First-principles data

tetragonal LaRuIrP₂ (100) surface (No. 129), 8.4 Å thick film by DFT (r2SCAN) -> surface energy 1.5 J/m2